In experiments on ZnTe (cubic, F-43m) at ambient pressure, the electron mass is 0.122 m_e. ZnTe in Pnma, no. 62 (at 1 GPa) was studied in r²SCAN, where its electron effective mass m* equals 0.24 m_e. Within HISS, Sn<sub>2</sub>Zn<sub>5</sub>S<sub>7</sub> in R3m, no. 160 (remark: doubtful: the gap is so narrow that the bands may be inverted) is found to have a hole effective mass m<sub>h</sub>* harmonically averaged over directions of 2.486 m_e. PtCu<sub>3</sub>Al<sub>4</sub> in Im-3m, no. 229 was studied in GGA-PBEsol, where its calculated bandgap energy equals 0.00 eV. Within r2SCAN+rVV10, V<sub>2</sub>Pd in Cmmm, no. 65 (remark: doubtful: it includes the strain energy of another functional's geometry) is found to have an energy relative to the Fmmm ordering of 102.0 meV per atom. La<sub>2</sub>InTe in R-3m, no. 166 was studied in SevenNet-l3i5 (machine-learned potential) (remark: doubtful: it relaxed to a cell whose proportions differ from the given one's by over 8%), where its E<sub>f</sub> equals -0.99 eV/atom. Si<sub>5</sub>Ge<sub>3</sub>C<sub>2</sub> in Cm, no. 8 (at 12 GPa) was studied in r²SCAN, where its atomic volume equals 15.1 Å3/atom. IrSbTe in P2<sub>1</sub>/c, no. 14 was studied in DFT-LDA, where its average DOS within approximately ±0.4 eV of the Fermi level equals 0.096 states/eV per atom. Within GAM, Ga<sub>2</sub>AlAs<sub>2</sub>Sb in P3m1, no. 156 is found to have an atomic volume of 26.8 Å3/atom.